{"compound": "CuCo4Ti3", "space_group": "No. 166", "method": "LDA", "average DOS within approximately ±0.2 eV of the Fermi level [states/eV per atom]": 0.796}
{"compound": "Rb2UF6", "space_group": "P-62m", "method": "SevenNet-0 (machine-learned potential)", "B_0 [GPa]": 43}
{"compound": "ZnSrGe2O6", "space_group": "No. 148", "method": "rigid-ion Morse (force field)", "Voigt–Reuss–Hill shear modulus [GPa]": 47.80, "VRH Young's modulus [GPa]": 123.2, "elastic modulus C11 [GPa]": 288.1, "elastic modulus C12 [GPa]": 98.60, "elastic modulus C13 [GPa]": 24.52, "elastic modulus C33 [GPa]": 116.3}
{"compound": "Sn2TeSe6", "space_group": "P-31m", "method": "LDA", "remark": "doubtful: it includes the strain energy of another functional's geometry", "formation energy per atom [eV atom⁻¹]": -0.22}
{"compound": "NbTaBi2O8", "space_group": "No. 13", "system": "cell parameters taken from Bi2TaVO8", "method": "HSE06", "calculated band-gap energy [eV]": 3.82}
{"compound": "TiZr3Ba4O12", "space_group": "No. 123", "system": "under an applied pressure of 2 GPa", "method": "r2SCAN", "volume per atom [Å^3/atom]": 14.2}
{"compound": "MgGaAlS3Se", "space_group": "Cm", "method": "r2SCAN0", "calculated band-gap energy [eV]": 4.25}
{"compound": "MgHf3N4", "space_group": "Pm-3m", "method": "WC", "average DOS within approximately ±0.2 eV of the Fermi level [states/eV per atom]": 0.159}